Calculated properties

## graphite(0001) surface, one impact of a neutral 36 eV Ar atom, incident along the normal, on a line that passes 0.08 Å from C at the top and 1.36 Å from C at the top, slab at 0 K, at the moment of the greatest force on the projectile
RPBE on r2SCAN geometries results
remark: not checked against measurements; one trajectory, not a mean
relative potential energy (reference: substrate at rest, projectile far from the surface): 18.68 eV

## clean Cu(111), one impact of a neutral 35 eV Ar atom, impact along the surface normal, target point offset 0.1 Å from the highest Cu, initial lateral distances 0.10 Å to top Cu and 1.36 Å to subsurface Cu (2.1 Å deep), substrate temperature 0 K, at the time of maximum force on the incident particle
r²SCAN results
remark: not checked against measurements; one trajectory, not a mean
relative potential energy (reference: substrate at rest, projectile far from the surface): 22.74 eV

## clean Pt(111), one impact of a neutral 14.3 eV Xe atom, polar angle of incidence 45°, impact parameters of 1.08 Å and 1.87 Å with respect to two first-layer Pt atoms, surface temperature 0 K, evaluated when the force on the projectile peaks
r2SCAN+rVV10 on r2SCAN geometries results
remark: not checked against measurements; one trajectory, not a mean
relative potential energy (reference: substrate at rest, projectile far from the surface): 5.75 eV

## clean W(100), one impact of a neutral 8 eV He atom, incident along the normal, on a line that passes 1.81 Å from W at the top and 1.89 Å from W at the top, slab at 0 K, at the moment of the greatest force on the projectile
r2SCAN+rVV10 on r2SCAN geometries results
remark: not checked against measurements; one trajectory, not a mean
relative potential energy (reference: substrate at rest, projectile far from the surface): 7.36 eV